Computed values

## clean Mo(110) vs. amorphous SiO₂ with 4.1 OH/nm², initial uptake of bis(ethylbenzene)molybdenum after the inhibitor butanal (100 Pa; a layer with a one-molecule gap in each cell wherever it stays), precursor pressure of 10 Pa
transition-state theory on rev-vdW-DF2//r²SCAN+rVV10 (no better than guessing on published processes) results
remark: this method missed its lab check on sticking probabilities; first steps on ideal surfaces, not a film's selectivity; one patch of a glass that a learned potential made; the limits are for a further step that takes 1 s or no time; the slab has a lower form; this approach missed its lab check on selectivity; uptake on Mo(110) may be too high; uptake on SiO2 is rough
lower limit of log_10[R_uptake(Mo(110))/R_uptake(SiO₂)] at 150 °C: -14.0
lower limit of log_10[R_uptake(Mo(110))/R_uptake(SiO₂)] at 250 °C: -11.4
lower limit of log_10[R_uptake(Mo(110))/R_uptake(SiO₂)] at 350 °C: -9.6
upper limit of the common logarithm of the uptake rate on Mo(110) divided by that on SiO₂, 150 °C: -11.6
upper limit of the common logarithm of the uptake rate on Mo(110) divided by that on SiO₂, 250 °C: -6.8
upper limit of the common logarithm of the uptake rate on Mo(110) divided by that on SiO₂, 350 °C: -3.5